DFT results

Compound, Space group, System, Method, Remark, EA [eV]
monoclinic Mo2WS6, No. 8, "nanosheet, 2-layer-thick film", DFT-LDA, doubtful, 4.40